Computed values

Task: estimate the r2SCAN and r2SCAN+rVV10 result for tetragonal GeTe2 (I-42d, No. 122) (remark: signs depend on the cell's orientation).
Answer: electrons' part of the Pockels coefficient (r41) -9.12 pm/V and electrons' part of the Pockels coefficient (r63) -9.89 pm/V

Task: estimate the r²SCAN result for tetragonal Ag2F8Sr (I422, No. 97) (remark: signs depend on the cell's orientation).
Answer: electrons' part of the Pockels coefficient (r41) 0.00 pm/V